First-principles data

wurtz-stannite Cu2MgSiSe4, vacancy on the Si sublattice (V(Si)); HSE06 (remark: further charges may be stable); charge-state transition level (2-/3-) referenced to the VBM: 1.67 eV; charge-state transition level (2-/3-) under the CBM: 0.50 eV; charge-state transition level (3-/4-) referenced to the VBM: 2.11 eV; charge-state transition level (3-/4-) under the CBM: 0.07 eV
CsI, Schottky pair, CsCl-type; r2SCAN (remark: not checked against measurements); formation energy in the dilute limit (unbound, fully charged defects): 1.26 eV
sulvanite Cu3VS4 (space group P-43m, no. 215), Mg substitutional on Cu (Mg(Cu)), in the growth limit that most favours this defect; r2SCAN with HSE06 band edges; defect formation enthalpy with the Fermi energy at midgap: 1.55 eV
Ba3InSe4Br (space group I4/mcm, no. 140), Mg substitutional on In (Mg(In)), in the growth limit that most favours this defect; r2SCAN+rVV10 with HSE06 band edges; defect formation enthalpy with the Fermi energy at midgap: -0.17 eV